## H–Si bond scission in adsorbed SiH to give adatoms on oxygen-precovered Mo(110) (10.7 O atoms/nm²), slab cell with a surface area of 1.12 nm²
harmonic transition-state theory on r²SCAN+rVV10//rev-vdW-DF2 results
remark: the same calculation in rev-vdW-DF2 missed its lab check on clean surfaces' barriers; the layer has a lower arrangement that the search missed; the barrier may be far too high, as the path may not begin at the reactant's lowest pose; the layer rearranges into a higher form than its reference, and a lower one may exist; the saddle is mainly another motion than the bond's breaking
200 °C forward rate constant, log10(k/s⁻¹): 7.1
300 °C forward rate constant, log10(k/s⁻¹): 8.2
400 °C forward rate constant, log10(k/s⁻¹): 8.9

## the reaction CHC(O)O* + O* → CC(O)O* + OH* on Ru(10-15)
harmonic transition-state theory on rev-vdW-DF2 results
remark: this method missed its lab check on barriers
200 °C forward rate constant per site at unit coverages, log10(k/s⁻¹): -3.3
300 °C forward rate constant per site at unit coverages, log10(k/s⁻¹): -0.4
400 °C forward rate constant per site at unit coverages, log10(k/s⁻¹): 1.7
log10 of the site-normalized backward rate constant in s⁻¹ at unit coverages, 300 °C: -2.9